compound; space group; case; theory; remark; result
bare rhodium (111) substrate; -; "band of the bend of CH bonded to two C and Ru (the 6th highest in wavenumber of 6 such; 3 modes per cell) at the reacting site after the step RuCp2 → Ru(C5H5)* + C5H5*, 1.0 nm² surface cell"; DFT-PBEsol; "such values missed their lab check in r2SCAN+rVV10; the product may have lower forms"; intensity-weighted mean harmonic frequency 765 cm⁻¹
Co (cobalt); Fm-3m; Mn_Co-H_i pair, 108-site cell, d_pair = 1.84 Å, 4 host neighbors in common, CN(H–Co) = 5; DFT-r2SCAN; -; "μ(Mn) 3.38 Bohr magnetons; μ(H) 0.02 Bohr magnetons"
cation-codoped polar orthorhombic ZrO2 containing La (6.25% of cation sites) and Nb (6.25% of cation sites); -; (001) film, εxx = εyy = -2%, single SQS cell (Zr28La2Nb2O64); r2SCAN+rVV10; -; mean displacement of the anions along the polar axis from the cubic fluorite positions 0.294 Å
GaN (P63mc) with Ti on 2.78% of the Ga sites (1.2×10²¹ cm⁻³); -; periodic array of neutral dopants, at the undoped r2SCAN lattice, site symmetry m, no spin-orbit coupling; HSE06 on r2SCAN geometries; "not checked against measurements; another form is close in energy, and other methods may prefer it"; "average majority-spin Ti d-level energy in the conduction band above the valence-band edge 5.36 eV; lower edge of the majority-spin Ti d band in the conduction band relative to the VBM 4.86 eV; majority-spin Ti d CB resonance, upper edge above Ev 5.87 eV; occupancy of the Ti d level in the conduction band, majority spin 0.0 %; Ti character of the majority spin Ti d-derived conduction-band level 47 %"